Relaxed structures from a DFT study of interstitial C at the threading screw (c-type) dislocation in AlN (P63mc)

They can include metastable forms and reference structures, such as a clean host or a free molecule. Learned potentials proposed many of the starting structures, and made any amorphous part.

The defect in the dipole's cell (Al336CN336, charge -2), relaxed in r2SCAN:
673
Lattice="17.0646 -18.8737 2.4891 20.2065 18.8737 -2.4891 0 0 9.9566" pbc="T T T"
N 17.38 11.671 -1.379
N 26.65 11.681 -1.409
N 15.849 14.349 -1.431
N 20.474 11.675 -1.236
N 23.562 11.689 -1.244
N 18.947 14.371 -1.181
N 22.032 14.392 -1.094
Al 14.229 9.904 -1.049
Al 26.667 9.877 -0.851
Al 15.795 12.571 -0.9
N 20.496 17.096 -0.886
Al 15.791 7.228 -0.829
Al 17.345 9.89 -0.792
Al 25.1 7.193 -0.7
Al 20.45 9.881 -0.663
Al 23.556 9.887 -0.681
Al 18.908 12.571 -0.675
Al 25.123 12.576 -0.681
Al 18.887 7.191 -0.641
Al 21.994 7.189 -0.595
Al 22.013 12.58 -0.601
Al 17.363 15.248 -0.631
Al 17.332 4.504 -0.54
Al 23.546 4.496 -0.451
Al 20.467 15.272 -0.463
Al 20.434 4.496 -0.43
Al 18.887 1.806 -0.198
Al 21.993 1.803 -0.164
Al 25.126 1.799 -0.214
Al 32.942 0.708 -0.063
N 4.917 4.513 -0.131
Al 1.821 0.883 0.024
Al 35.991 0.87 0.008
Al 17.311 -0.885 0.121
Al 20.43 -0.886 0.122
Al 4.91 0.885 0.057
N 7.98 4.625 0.083
Al 14.119 -0.928 0.216
Al 23.543 -0.879 0.182
Al 7.945 0.93 0.237
C 30.132 1.168 0.206
N 9.335 2.085 0.167
N 32.719 4.44 0.212
Al 26.637 -0.873 0.375
N 9.594 7.218 0.395
Al 15.771 -3.589 0.513
Al 6.454 3.601 0.46
N 11.153 9.904 0.533
N 11.075 -4.512 0.611
N 29.797 -4.492 0.62
Al 25.101 -3.566 0.57
Al 29.8 -1.027 0.635
N 11.153 4.514 0.584
Al 11.057 1.5 0.674
Al 12.672 -3.54 0.837
N 29.609 4.561 0.751
Al 7.977 6.36 0.798
N 12.702 7.211 0.752
Al 26.633 -6.283 0.895
N 31.495 -1.857 0.873
Al 9.444 3.781 0.873
N 28.145 7.222 0.925
N 14.256 9.898 0.852
Al 28.169 -3.613 0.951
N 12.863 1.966 1.043
N 26.62 9.889 1.048
N 15.817 12.591 0.996
N 7.99 -4.491 1.056
N 14.269 4.556 1.102
N 15.806 7.209 1.072
N 17.358 9.892 1.106
Al 11.136 -6.298 1.194
Al 29.75 -6.266 1.232
N 9.574 -1.742 1.218
Al 31.171 3.654 1.165
N 26.565 4.519 1.235
Al 11.113 6.316 1.161
N 25.052 7.202 1.195
N 20.446 9.885 1.236
N 23.532 9.899 1.218
N 18.917 12.589 1.222
N 25.095 12.599 1.221
Al 9.573 -9.005 1.346
N 4.918 -4.479 1.329
Al 29.73 6.315 1.335
N 18.886 7.178 1.259
N 21.975 7.183 1.305
Al 12.67 9.011 1.302
N 22.005 12.597 1.298
N 17.383 15.29 1.26
N 30.53 1.962 1.44
N 17.327 4.471 1.359
N 23.502 4.482 1.448
Al 14.229 11.702 1.424
N 20.474 15.296 1.434
Al 9.575 -3.625 1.512
Al 31.325 -3.576 1.46
N 6.449 -1.777 1.51
N 34.481 -1.815 1.466
N 20.416 4.472 1.47
Al 28.206 8.995 1.502
Al 8.022 -6.307 1.56
N 3.377 -1.773 1.625
N 15.752 1.745 1.598
N 27.818 1.797 1.598
Al 12.693 3.686 1.561
Al 14.226 6.35 1.573
Al 15.781 9.011 1.602
Al 15.783 14.395 1.624
N 18.852 1.765 1.702
N 21.933 1.769 1.736
N 24.955 1.77 1.685
Al 26.629 6.317 1.708
Al 25.092 8.992 1.745
Al 17.34 11.691 1.697
Al 26.651 11.657 1.675
N 33.069 0.87 1.778
Al 28.129 3.619 1.77
Al 17.321 6.297 1.819
Al 18.886 8.988 1.789
Al 21.993 8.988 1.842
Al 20.45 11.681 1.84
Al 23.555 11.685 1.835
Al 6.479 -3.612 1.904
N 1.84 0.926 1.925
N 36.04 0.941 1.9
Al 15.757 3.606 1.928
Al 20.428 6.292 1.935
Al 23.533 6.297 1.907
Al 18.902 14.375 1.894
Al 3.369 -3.602 2.041
N 17.296 -0.935 2.016
N 20.417 -0.929 2.023
Al 32.877 -0.907 2.023
N 4.922 0.932 1.962
Al 25.069 3.604 2.049
Al 22.011 14.377 1.983
N 14.092 -0.98 2.136
N 23.528 -0.932 2.088
N 7.953 0.94 2.101
Al 18.864 3.599 2.103
Al 21.969 3.599 2.141
Al 7.898 -0.888 2.211
Al 35.98 -0.905 2.234
Al 10.687 -0.727 2.199
Al 29.292 0.801 2.224
Al 14.121 0.946 2.203
Al 20.456 17.068 2.185
N 18.864 -14.377 2.293
N 18.869 -3.616 2.285
N 21.985 -3.614 2.313
Al 1.817 -0.909 2.31
Al 4.907 -0.91 2.304
N 26.622 -0.931 2.268
N 15.709 -14.398 2.381
N 15.753 -3.624 2.408
Al 17.298 0.906 2.362
Al 20.401 0.906 2.414
Al 23.472 0.909 2.44
Al 26.438 0.906 2.438
N 10.97 0.991 2.431
N 6.477 3.626 2.367
N 17.302 -11.702 2.5
N 20.423 -11.678 2.472
N 18.868 -8.996 2.523
N 17.317 -6.308 2.506
N 20.428 -6.297 2.457
N 25.101 -3.613 2.472
N 23.522 -11.636 2.596
N 15.759 -9.017 2.638
N 21.979 -8.973 2.557
N 23.546 -6.293 2.556
Al 34.426 1.737 2.621
Al 3.37 1.784 2.631
N 14.177 -11.705 2.693
N 25.101 -8.977 2.736
N 14.211 -6.348 2.706
N 12.644 -3.689 2.742
Al 15.741 -1.774 2.748
Al 18.867 -1.787 2.696
Al 21.981 -1.785 2.731
N 29.773 -0.982 2.653
N 9.55 3.7 2.732
N 8.024 6.333 2.698
Al 17.299 -15.308 2.815
Al 20.417 -15.294 2.818
N 26.659 -6.296 2.795
N 28.21 -3.627 2.84
Al 6.442 1.789 2.752
N 12.64 -9.002 2.902
Al 20.432 -4.48 2.94
Al 25.095 -1.78 2.871
Al 4.908 4.49 2.944
Al 14.149 -15.362 2.971
Al 18.868 -12.605 3.01
N 11.06 -11.682 3.035
Al 17.329 -4.488 2.986
Al 23.541 -4.473 3.035
Al 9.491 1.854 3.031
N 31.228 3.936 3.014
Al 15.755 -12.628 3.115
Al 21.969 -12.582 3.064
Al 17.328 -9.916 3.143
Al 20.426 -9.889 3.105
Al 18.882 -7.192 3.082
Al 21.981 -7.172 3.112
N 11.09 -6.309 3.094
N 29.782 -6.275 3.133
N 11.153 6.283 3.062
Al 23.518 -9.857 3.221
N 9.531 -8.991 3.244
Al 15.79 -7.222 3.205
Al 14.247 -4.55 3.192
Al 28.257 -1.781 3.213
Al 7.975 4.53 3.215
N 29.684 6.391 3.234
N 12.705 8.977 3.203
Al 14.221 -9.919 3.332
Al 25.085 -7.173 3.284
Al 26.636 -4.479 3.295
Al 12.733 -1.967 3.329
Al 31.027 2.124 3.286
Al 32.906 4.568 3.305
N 14.27 11.668 3.324
Al 12.645 -12.628 3.389
N 9.437 -3.727 3.383
N 31.342 -3.54 3.365
N 28.173 9.022 3.402
Al 26.634 -9.86 3.468
Al 12.682 -7.217 3.492
N 7.963 -6.331 3.461
N 12.66 3.522 3.459
N 14.24 6.272 3.468
Al 9.563 7.206 3.466
N 15.805 8.972 3.5
N 15.875 14.334 3.513
Al 28.195 -7.164 3.57
N 28.036 3.798 3.627
N 26.576 6.366 3.609
N 25.069 9.008 3.645
Al 11.124 9.904 3.613
N 17.382 11.659 3.595
N 26.636 11.681 3.576
Al 11.119 -9.907 3.651
Al 11.108 -4.523 3.676
Al 29.751 -4.467 3.696
Al 11.068 4.505 3.683
N 17.337 6.264 3.718
N 18.904 8.966 3.689
N 21.994 8.979 3.743
N 20.473 11.673 3.74
N 23.556 11.698 3.735
N 6.443 -3.576 3.814
N 10.976 -1.373 3.802
N 15.772 3.56 3.818
N 20.43 6.27 3.834
N 23.515 6.284 3.809
Al 12.657 7.201 3.843
N 18.956 14.361 3.79
Al 9.57 -7.215 3.854
N 3.356 -3.573 3.94
N 32.863 -0.826 3.943
N 29.442 1.386 3.905
Al 29.676 4.634 3.876
Al 14.226 9.891 3.933
N 22.035 14.394 3.883
Al 31.18 -1.718 4.016
N 18.867 3.569 4.001
N 21.958 3.572 4.042
N 25.039 3.589 3.959
Al 28.181 7.241 4.012
N 7.922 -0.867 4.059
N 35.996 -0.872 4.128
N 14.109 0.864 4.117
Al 15.767 7.194 4.15
Al 26.649 9.89 4.134
Al 15.804 12.561 4.072
N 20.505 17.091 4.087
Al 7.976 -4.596 4.172
Al 9.299 -2.058 4.202
N 1.821 -0.877 4.209
N 4.901 -0.874 4.204
Al 14.185 4.49 4.156
Al 17.339 9.877 4.185
N 17.291 0.872 4.254
N 20.401 0.876 4.312
N 23.478 0.877 4.342
N 26.487 0.883 4.305
Al 12.435 1.763 4.27
Al 26.565 4.623 4.336
Al 18.874 7.186 4.336
Al 25.065 7.233 4.282
Al 20.443 9.88 4.314
Al 23.542 9.901 4.298
Al 18.91 12.563 4.3
Al 25.118 12.586 4.299
Al 17.382 15.234 4.334
Al 4.908 -4.501 4.408
Al 27.887 2.073 4.419
Al 17.299 4.494 4.435
Al 21.979 7.194 4.384
Al 22.01 12.583 4.377
Al 34.391 -1.805 4.49
N 3.405 1.814 4.531
N 34.484 1.835 4.528
Al 20.415 4.497 4.547
Al 23.515 4.507 4.523
Al 20.474 15.267 4.512
Al 6.444 -1.808 4.646
N 15.804 -1.829 4.643
N 18.889 -1.815 4.595
N 22.002 -1.812 4.631
Al 15.692 1.801 4.617
N 17.321 -15.252 4.715
N 20.435 -15.256 4.72
Al 3.359 -1.807 4.709
N 6.536 1.813 4.654
N 20.444 -4.499 4.841
N 25.145 -1.809 4.771
Al 18.844 1.806 4.774
Al 21.948 1.809 4.825
Al 25.013 1.824 4.821
N 4.947 4.504 4.847
N 14.176 -15.24 4.869
N 18.881 -12.575 4.911
N 17.335 -4.512 4.886
N 23.568 -4.493 4.938
N 9.715 1.862 4.889
N 15.762 -12.576 5.015
N 21.99 -12.564 4.966
N 17.332 -9.901 5.043
N 20.439 -9.881 5.007
N 18.888 -7.198 4.983
N 21.999 -7.182 5.013
Al 1.836 0.884 5.003
Al 4.948 0.882 5.047
Al 32.95 0.914 5.01
Al 36.01 0.877 4.971
Al 17.345 -17.091 5.098
N 23.546 -9.866 5.121
N 15.793 -7.233 5.104
N 14.272 -4.622 5.088
Al 17.345 -0.886 5.089
Al 20.442 -0.887 5.101
N 31.537 2.081 5.115
N 8.062 4.522 5.106
N 14.215 -9.877 5.23
N 25.115 -7.188 5.184
N 26.687 -4.502 5.191
N 12.917 -2.084 5.163
N 28.367 -1.806 5.151
Al 14.305 -0.931 5.242
Al 23.56 -0.883 5.163
Al 8.142 0.924 5.164
N 32.928 4.621 5.184
N 12.658 -12.514 5.279
Al 26.727 -0.878 5.322
Al 15.757 -14.414 5.446
Al 18.872 -14.397 5.37
N 26.666 -9.88 5.368
N 12.655 -7.21 5.395
Al 18.892 -3.582 5.365
Al 21.998 -3.577 5.393
N 9.608 7.205 5.364
Al 20.425 -11.688 5.55
N 28.232 -7.194 5.471
Al 20.438 -6.277 5.535
Al 15.796 -3.602 5.474
Al 6.481 3.584 5.456
N 11.155 9.893 5.512
Al 17.328 -11.709 5.578
N 11.091 -9.878 5.55
Al 18.883 -8.992 5.599
Al 21.979 -8.97 5.637
Al 17.344 -6.293 5.58
Al 23.544 -6.268 5.635
N 11.096 -4.508 5.576
N 29.818 -4.516 5.595
Al 25.112 -3.565 5.56
Al 29.861 1.254 5.633
N 11.176 4.507 5.576
Al 23.514 -11.661 5.684
Al 15.798 -9.012 5.718
Al 11.19 -1.508 5.657
N 29.707 4.554 5.745
N 12.7 7.196 5.739
Al 14.238 -11.677 5.766
Al 25.085 -8.97 5.814
N 9.542 -7.198 5.755
Al 14.273 -6.358 5.798
Al 9.58 3.533 5.796
Al 8.019 6.303 5.769
N 14.258 9.883 5.831
Al 26.648 -6.271 5.871
Al 12.805 -3.781 5.873
Al 28.222 -3.558 5.893
Al 31.401 3.75 5.879
N 28.171 7.219 5.913
Al 12.682 -9.003 5.981
N 9.384 -1.965 6.015
N 31.458 -1.87 5.967
N 14.257 4.485 6.038
N 15.801 7.186 6.045
N 26.638 9.904 6.033
N 15.848 12.54 5.972
Al 11.117 -11.678 6.11
N 7.976 -4.551 6.076
N 17.365 9.867 6.083
Al 11.135 -6.31 6.159
Al 29.749 -6.278 6.222
N 12.672 1.734 6.21
N 26.599 4.53 6.231
Al 11.111 6.294 6.151
N 18.891 7.171 6.237
N 25.067 7.206 6.181
N 20.455 9.875 6.214
N 23.541 9.899 6.198
N 18.938 12.56 6.2
N 25.111 12.607 6.198
N 17.439 15.224 6.237
Al 9.572 -8.993 6.321
N 4.916 -4.469 6.308
N 28.152 1.871 6.298
N 17.33 4.473 6.338
Al 29.767 6.312 6.322
N 21.983 7.179 6.285
Al 12.672 9 6.282
N 22.018 12.593 6.277
Al 31.354 -3.652 6.434
N 34.53 -1.837 6.373
N 20.429 4.47 6.448
N 23.525 4.474 6.425
Al 14.239 11.687 6.398
N 20.5 15.285 6.413
Al 9.552 -3.684 6.541
N 6.495 -1.746 6.543
N 15.805 1.773 6.521
Al 12.672 3.618 6.493
Al 14.221 6.304 6.526
Al 28.22 8.999 6.483
Al 8.015 -6.341 6.562
N 3.392 -1.768 6.609
Al 29.974 -0.992 6.557
Al 15.781 8.994 6.575
Al 15.845 14.318 6.626
N 18.88 1.769 6.675
N 21.982 1.77 6.723
N 25.101 1.77 6.71
Al 28.196 3.643 6.724
Al 26.648 6.326 6.704
Al 25.105 9 6.728
Al 17.361 11.66 6.678
Al 26.678 11.686 6.654
Al 17.324 6.295 6.797
Al 18.894 8.978 6.768
Al 22.002 8.983 6.822
Al 20.468 11.667 6.821
Al 23.57 11.687 6.814
Al 6.485 -3.604 6.884
N 33.051 0.84 6.876
N 1.853 0.924 6.902
N 4.963 0.934 6.942
N 36.045 0.91 6.87
Al 15.766 3.609 6.905
Al 20.436 6.289 6.914
Al 23.544 6.293 6.887
Al 18.944 14.338 6.876
N 17.365 -17.055 6.995
Al 3.374 -3.597 7.022
Al 32.995 -0.996 6.979
N 17.342 -0.933 6.995
N 20.444 -0.926 7.002
Al 25.103 3.613 7.048
Al 22.035 14.372 6.962
N 14.3 -0.947 7.107
N 23.563 -0.926 7.059
N 8.166 0.98 7.085
Al 18.876 3.6 7.078
Al 21.988 3.6 7.126
Al 8.121 -0.944 7.157
N 26.73 -0.94 7.219
Al 36.002 -0.931 7.223
Al 11.576 0.705 7.192
Al 14.359 0.881 7.217
Al 20.503 17.058 7.172
N 15.772 -14.37 7.349
N 18.891 -14.374 7.272
N 18.885 -3.614 7.266
N 21.997 -3.609 7.293
Al 1.831 -0.911 7.288
Al 4.944 -0.907 7.288
Al 17.344 0.908 7.336
N 20.437 -6.298 7.436
N 15.777 -3.626 7.38
N 11.275 -1.013 7.425
Al 20.438 0.909 7.391
Al 23.558 0.914 7.418
Al 26.757 0.956 7.363
N 6.498 3.623 7.351
N 17.323 -11.69 7.479
N 20.439 -11.681 7.452
N 18.879 -8.994 7.501
N 21.99 -8.981 7.537
N 17.328 -6.307 7.483
N 23.552 -6.292 7.536
N 25.116 -3.603 7.458
N 23.549 -11.668 7.581
N 15.775 -8.998 7.619
Al 31.491 1.605 7.648
Al 34.498 1.737 7.618
Al 3.39 1.783 7.605
N 14.221 -11.649 7.67
N 25.105 -8.987 7.713
N 14.229 -6.332 7.699
N 12.702 -3.705 7.732
Al 18.896 -1.784 7.678
Al 22.007 -1.777 7.707
Al 6.514 1.772 7.687
N 9.609 3.684 7.702
N 8.037 6.345 7.661
Al 17.332 -15.3 7.795
Al 20.44 -15.295 7.798
N 26.659 -6.315 7.767
N 28.218 -3.674 7.785
Al 15.813 -1.791 7.769
Al 25.14 -1.749 7.824
N 31.283 3.516 7.76
Al 14.234 -15.302 7.94
N 12.65 -8.986 7.882
Al 20.444 -4.479 7.919
Al 4.917 4.482 7.926
Al 18.882 -12.602 7.991
Al 21.983 -12.591 8.047
N 11.09 -11.664 8.017
Al 17.344 -4.491 7.962
Al 23.551 -4.467 8.014
Al 12.76 -1.861 8.037
Al 15.777 -12.608 8.091
Al 17.337 -9.908 8.123
Al 20.434 -9.891 8.085
Al 18.89 -7.192 8.061
Al 21.988 -7.175 8.09
N 11.096 -6.284 8.06
N 29.784 -6.296 8.121
Al 8.003 4.545 8.144
N 11.157 6.308 8.053
Al 23.53 -9.877 8.199
N 9.539 -8.973 8.223
Al 15.803 -7.212 8.194
Al 14.277 -4.533 8.219
N 29.73 6.249 8.214
N 12.708 8.992 8.181
Al 14.239 -9.889 8.317
Al 25.086 -7.183 8.261
Al 26.639 -4.504 8.26
N 31.439 -3.712 8.318
Al 28.191 -1.889 8.315
N 29.888 -1.261 8.347
Al 9.523 1.964 8.291
Al 32.84 4.407 8.252
N 14.269 11.678 8.298
Al 12.705 -12.548 8.393
Al 26.637 -9.875 8.445
N 9.588 -3.528 8.438
N 12.814 3.723 8.362
N 14.281 6.329 8.427
Al 9.565 7.213 8.449
N 28.192 8.976 8.38
Al 12.687 -7.202 8.467
N 8.005 -6.274 8.458
N 15.815 8.993 8.476
Al 11.125 -9.892 8.629
Al 28.195 -7.175 8.553
N 28.134 3.539 8.613
Al 11.141 4.524 8.642
N 26.622 6.285 8.595
N 25.089 8.985 8.623
Al 11.124 9.909 8.59
Al 11.179 -4.506 8.674
Al 29.775 -4.477 8.673
N 17.35 6.275 8.699
N 18.909 8.971 8.669
N 22.001 8.975 8.722
Al 9.588 -7.196 8.845
N 6.476 -3.562 8.775
N 33.098 -1.027 8.815
N 11.281 1.365 8.783
N 15.805 3.573 8.815
Al 29.772 4.423 8.819
N 20.442 6.27 8.813
N 23.532 6.273 8.784
Al 12.674 7.219 8.808
N 3.381 -3.574 8.921
N 25.07 3.572 8.938
Al 31.504 -1.934 8.982
N 18.89 3.57 8.978
N 21.98 3.572 9.023
Al 28.219 7.174 8.988
Al 8.057 -4.491 9.131
N 8.137 -0.863 9.071
N 36.051 -0.897 9.124
N 14.335 0.863 9.063
Al 9.798 -1.767 9.232
N 1.856 -0.88 9.186
N 4.96 -0.873 9.181
N 17.353 0.873 9.235
Al 12.954 2.057 9.188
Al 14.269 4.599 9.155
N 20.435 0.876 9.288
N 23.537 0.873 9.305
N 26.683 0.864 9.258
N 31.272 1.034 9.31
Al 26.662 4.498 9.304
Al 4.942 -4.492 9.384
Al 34.506 -1.893 9.522
N 3.377 1.816 9.502
N 34.451 1.794 9.482
Al 6.552 -1.802 9.564
N 18.866 -1.813 9.579
N 21.989 -1.809 9.607
N 6.455 1.831 9.582
N 17.324 -15.261 9.697
N 20.444 -15.257 9.697
Al 3.401 -1.807 9.681
N 15.729 -1.816 9.671
N 25.107 -1.802 9.728
Al 15.805 1.807 9.659
Al 28.264 1.8 9.686
N 14.202 -15.279 9.834
N 20.433 -4.497 9.82
N 18.878 -12.577 9.891
N 21.993 -12.569 9.947
N 17.31 -4.506 9.865
N 23.557 -4.494 9.915
N 12.551 -1.865 9.894
N 15.756 -12.589 9.993
N 17.32 -9.898 10.024
N 20.435 -9.882 9.986
N 18.876 -7.195 9.963
N 21.992 -7.182 9.991
Al 17.353 -17.102 10.075
N 23.543 -9.867 10.097
N 15.764 -7.213 10.091
N 14.193 -4.527 10.11
N 14.199 -9.904 10.218
N 25.105 -7.196 10.162
N 26.66 -4.533 10.161
N 28.123 -1.914 10.171
Al 18.873 -14.401 10.349
N 12.636 -12.613 10.294
N 26.665 -9.876 10.347
Al 18.878 -3.582 10.342
Al 15.751 -14.423 10.434
N 12.639 -7.212 10.365
Al 21.989 -3.575 10.369
Al 20.424 -11.691 10.528
N 11.087 -9.91 10.529
N 28.226 -7.191 10.454
Al 20.431 -6.277 10.513
Al 17.319 -11.711 10.556
Al 18.876 -8.992 10.579
Al 21.976 -8.971 10.613
Al 17.329 -6.29 10.564
Al 23.538 -6.269 10.611
Al 23.518 -11.662 10.653
Al 15.778 -9.011 10.699
N 9.546 -7.203 10.741
Al 14.217 -11.721 10.754
Al 25.08 -8.973 10.791
Al 14.229 -6.31 10.771
Al 12.672 -9.009 10.959
Al 11.112 -11.718 11.095
N 17.346 -17.064 11.969
